Li<sub>2</sub>Si<sub>2</sub>O<sub>5</sub> in #23 by r2SCAN => modulus of rigidity (G) 56 GPa, Young modulus 140 GPa; vs experiment: Li2Si2O5 (amorphous): shear modulus 30 GPa, Young's modulus 81.1 GPa
ScMg5Au4 in R-3m by r2SCAN => modulus of rigidity (G) 30 GPa, Young modulus 79 GPa
Li2Ga in Cmcm by r2SCAN => modulus of rigidity (G) 31 GPa, Young modulus 72 GPa
Re7B3 in P63mc by r2SCAN => modulus of rigidity (G) 152 GPa, Young modulus 404 GPa
Na<sub>2</sub>GeBr<sub>4</sub> in #65 by r2SCAN+rVV10 => modulus of rigidity (G) 11 GPa, Young modulus 27 GPa
SrZnSi in #194 by r2SCAN+rVV10 => modulus of rigidity (G) 45 GPa, Young modulus 107 GPa
Co4Ni in P4/mmm by r2SCAN => modulus of rigidity (G) 67 GPa, Young modulus 181 GPa
NaIn<sub>5</sub>Se<sub>4</sub>S<sub>4</sub> in #216 by r2SCAN+rVV10 => modulus of rigidity (G) 13 GPa, Young modulus 35 GPa
vacancy-ordered double perovskite Rb2HfCl6 in Fm-3m by r2SCAN => modulus of rigidity (G) 8 GPa, Young modulus 19 GPa
PbSnS<sub>2</sub> in #11 by r2SCAN => modulus of rigidity (G) 16 GPa, Young modulus 40 GPa
YReB<sub>4</sub> in #65 by PBE => modulus of rigidity (G) 193 GPa, Young modulus 453 GPa
NaCdF3 in Pnma by r2SCAN => modulus of rigidity (G) 20 GPa, Young modulus 54 GPa
EuB<sub>6</sub> in #221 by PBE => modulus of rigidity (G) 105.5 GPa, Young modulus 257 GPa
Cr2CN in P-6m2 by PBE => modulus of rigidity (G) 265 GPa, Young modulus 636 GPa
TaOsB in Pmma by PBE => modulus of rigidity (G) 156 GPa, Young modulus 401 GPa
3R-CuAlO<sub>2</sub> by PBE => modulus of rigidity (G) 80 GPa, Young modulus 207 GPa